{"formula": "K2Ba2Fe3Ru5As4P4", "sg": "P1", "xc": "r²SCAN", "elastic shear modulus [GPa]": 34, "E [GPa]": 86}
{"formula": "Zn₉Fe₃N₈", "sg": "P1̄, no. 2", "xc": "r²SCAN", "elastic shear modulus [GPa]": 55, "E [GPa]": 147}
{"formula": "Tl₂SiTeO₆", "sg": "P3̄1c, no. 163", "xc": "r2SCAN+rVV10", "elastic shear modulus [GPa]": 31, "E [GPa]": 76}
{"formula": "SrCrSb", "sg": "P4/nmm", "xc": "r2SCAN+rVV10", "elastic shear modulus [GPa]": 30, "E [GPa]": 75}
{"formula": "Ca2C2Te", "sg": "C2/m", "xc": "r²SCAN", "elastic shear modulus [GPa]": 20, "E [GPa]": 52}
{"formula": "Ti₄GeN₃", "sg": "P6₃/mmc, no. 194", "xc": "r²SCAN", "elastic shear modulus [GPa]": 141, "E [GPa]": 350}
{"formula": "Mn₄Ni₃Ga", "sg": "P4/mmm, no. 123", "xc": "r²SCAN", "elastic shear modulus [GPa]": 43, "E [GPa]": 117}
{"formula": "SrSmCrRuO₆", "sg": "P2₁, no. 4", "xc": "r²SCAN", "elastic shear modulus [GPa]": 81, "E [GPa]": 213}